Simulation summary

- AgIn$_{3}$ (P6$_{3}$/mmc): r2SCAN meta-GGA calculated band gap 0.00 eV
- Ag$_{4}$CaPSb (R3m): GGA-PBEsol calculated band gap 0.00 eV